a mean-field microkinetic model on RPBE//rev-vdW-DF2 (worse than guessing on published processes) predicts that thermal atomic layer deposition of IrSi on the silicon-terminated IrSi(011) surface (lattice parameters b < a < c) from IrCl3 followed by SiHCl3 and then H2 (doses: 10 Pa for 2 s then 100 Pa for 10 s then 100 Pa for 10 s, with 5 s purges) (remark: this model missed its lab check; growth from the precursor alone may be false; some by-products' volatility is assumed; saturation is unsure, as dense layers rebuild the surface; unlimited, CVD-like growth from an endless supply of gas, off the film's composition) has a net Ir GPC at 400 °C of 84000 atoms/nm² and a net Si GPC at 400 °C of 0.00 atoms/nm². a mean-field microkinetic model on optB88-vdW//rev-vdW-DF2 (worse than guessing on published processes) predicts that the IrCl(CO)3/(CH3)2NNH2 thermal ALD process for Ir on Ir(111) (doses: 10 Pa for 2 s then 100 Pa for 10 s, with 5 s purges) (remark: this model missed its lab check; the model has no sink for the precursor's carbon, so any that stays limits growth; self-limited growth, with solid C favoured) has a net Ir GPC at 200 °C of 2.5 atoms/nm².